## amorphous Al2O3 film on amorphous InGaZnO4, added Cl atom (bonded to 2 Ga at 2.55 to 2.62 Å and 1 In at 2.58 Å; 2.0 Å into the amorphous InGaZnO4 from the interface) at an O vacancy with added 2 Cl (charge 0; 0.4 Å into the amorphous InGaZnO4 from the interface) in a stack
HSE06 hybrid DFT results
remark: one small model of the interface; includes a wider rearrangement of the stack
chlorine partial atomic charge (IAO scheme, ground state): -0.22 e